tetragonal P4mm BaTiO3(001) slab between two TiN(001) contacts held at the same potential, 17 cation planes thick, ending in TiO2, rock-salt TiN strained to fit the film, abrupt single-domain model
functional: PBEsol on r2SCAN+rVV10 geometries
remark: not checked against measurements; the electrode is strained by up to 6.1%; carriers spilled into the film in r2SCAN+rVV10, so barriers and fields reflect a pinned band edge, not the interface
out-of-plane internal field E_int in the film (positive if parallel to the polarization): -0.6 MV/cm

aqueous Si–N bond cleavage in Si(OH)3-NHSiH3 (Si3N4 cluster model) by H2O with the assistance of HF, with 3 extra explicit water molecules and 1 M etchant, via an associative route
functional: ωB97M-V/SMD//B3LYP-D4
remark: this method missed its lab check; the change with temperature is unreliable; ωB97M-V's Si-N barriers are far below those from measured etch rates
Gibbs free energy barrier at 80 °C (largest rise from the reactants or any preceding minimum, including off-path minima): 61.1 kJ mol⁻¹
common logarithm of the transition-state theory (TST) rate per bond per second in 1 molar etchant at 80 °C: 3.8

non-crystalline In–Ga–Zn oxide with [In]:[Ga]:[Zn] = 2:1:1, In atom (bonded to 5 O at 2.01 to 2.45 Å), defect-free, melt-quenched sample 3
functional: r2SCAN
remark: such values missed their lab check, which had only other elements; a learned potential made the glass
¹¹⁵In quadrupolar coupling constant C_Q: -403 MHz
EFG asymmetry parameter η: 0.29

MeOH adsorbed on 4H-SiC(0001), with one OH on each top Si atom, coverage 1.02 per nm², intact
functional: r2SCAN+rVV10
remark: an idealized termination
adsorbate charge state from Bader charge analysis (net charge, electron gain negative): 0.02 e
adsorption-induced vacuum level shift: -0.20 eV

aqueous Si–N bond cleavage by H2O, assisted by H3PO4, in the hydrogen-rich nitride or polysilazane cluster model SiH(NH2)2-NHSiH3, with 3 extra explicit water molecules and 1 M etchant, via an associative route
functional: PBE0-D3(BJ)/SMD//B3LYP-D4
remark: this method missed its lab check
G_rel of the reactant complex (RC) at 25 °C, with the infinitely separated reactants set to zero: -13.6 kJ mol⁻¹
Gibbs free energy change at 25 °C from the separated reactants to transition state 1 (Si-O bond-forming step): 2.2 kJ mol⁻¹
Gibbs energy change from the separated reactants to the first intermediate (adduct) at 25 °C: -33.0 kJ mol⁻¹
Gibbs free energy of TS2 (2 H transfers) relative to the separated reactants at 25 °C: -15.9 kJ mol⁻¹
Gibbs energy ΔG of the 2nd intermediate (addition complex) relative to the infinitely separated reactants at 25 °C: -72.6 kJ mol⁻¹
Gibbs free energy of TS3 (Si-O bond formation) relative to the separated reactants at 25 °C: -30.4 kJ mol⁻¹

bare ruthenium(0001), reaction [C2H5O]* + HfCp(NMe2)3 → NMe2* + [C2H5O]Hf(C5H5)(NMe2)2 (HfCp(NMe2)3 = (cyclopentadienyl)tris(dimethylamido)hafnium) at a full inhibitor layer of ethanol (bound by EtOH → C2H5O* + ½ H2; 5.7 per nm²), 1.57 nm² surface unit cell, gas-phase pressure of 10 Pa
functional: transition-state theory on optB88-vdW//r2SCAN+rVV10
remark: not checked against measurements; a lower path may exist; an inhibitor lifts off the surface, over an unknown barrier; from a constrained structure, not a true saddle; with estimated vibrations
log10 of the surface reaction rate constant relative to the adsorbed state, k in s⁻¹, T = 250 °C: -6.7

Al2Lu [Fd-3m], jump of one host Al atom into a neighboring Al vacancy, 2.72 Å jump with fractional vector 0.25, 0, 0.25
functional: r2SCAN + a wind-force scattering model
remark: this method missed its lab check; its sign is often wrong in transition metals
electromigration wind-force coefficient K, Z*_wind × ρ, with j parallel to the jump vector (negative = force in the direction of electron flow): -194 μΩ cm

Ba-substituted perovskite SrTiO3 (4 Ba on Sr sites per 8 formula units), one quasi-random cell, (001) film at +1% biaxial strain, space group Ama2, pseudocubic axes a ≤ b
functional: LDA
remark: not checked against measurements; for one orientation of the dopants
a-axis lattice constant: 3.940 angstrom
unit-cell dimension b: 3.940 angstrom
lattice parameter c: 3.871 angstrom
V/f.u.: 60.10 Å³
average bond angle at the anions bridging octahedra: 174.0 deg

CH3CH2CH2CH3* → CH3CH2CH2CH2* + H* step on the Al-terminated γ-TiAl(110) slab
functional: RPBE//rev-vdW-DF2
remark: the reactant is unbound in this method, so this means little
forward barrier E_a,fwd, referenced to the adsorbed reactant: 1.81 eV

clean (111) surface of copper, Cl atom (bonded to Ga) of intact adsorbed GaCl, θ = 1.14 nm⁻²
functional: RPBE ΔSCF on r2SCAN+rVV10 geometries
remark: not checked against measurements
Cl 2p3/2 binding energy shift relative to Cl bonded to Ga in gas-phase GaCl (work function of the adsorbate-free surface added): -1.68 eV

the gas-phase reaction MoF5(NiPr2) → MoF5 + NiPr2
functional: ωB97M(2)//PBE0-D3(BJ)
remark: not checked against measurements
bond-breaking enthalpy at 298 K: 212.3 kJ mol⁻¹

zinc blende Si0.5Ge0.5, substitutional mercury on the silicon site, atomically ordered alloy, net magnetization 3 μB/cell (q = +1), 2 μB/cell (q = 0)
functional: DD-r2SCAN
remark: the spin is unsure
(+/0) level relative to the valence band maximum: 0.06 eV
(+/0) level's depth below the conduction band minimum: 1.03 eV